Compound, Space group, Case, Theory, Theoretical band-gap energy [eV]
Zr3TiB2, Cm, -, mBEEF, 0.00
RhCu6Ag2, Imm2, -, HSE, 0.00
SrMgZn, P-6m2, "(11-20) facet, d_slab = 7.2 Å", r²SCAN, 0.00
Cs₅HF₄, I4/m, "(110) facet, d_slab = 6.7 Å", HSE, 3.25
Ni₆BSn₂, Fm-3m, "(111) facet, d_slab = 4.3 Å", r2SCAN+rVV10, 0.00
RbCaCl₃ (rubidium calcium chloride), P4/mbm, "(100) facet, d_slab = 7.4 Å", HSE12, 6.66
Zr₆MoWN₁₂, Cm, -, HSE, 2.58
Y₅NiAu₄, P4/mmm, "(110) facet, d_slab = 9.9 Å", HISS, 0.00